First-principles data

Sr₂HfZrO₆ (space group No. 87) was studied in DFT (r2SCAN) (remark: doubtful: it includes the strain energy of another functional's geometry), where its energy of formation equals -3.7 eV per atom.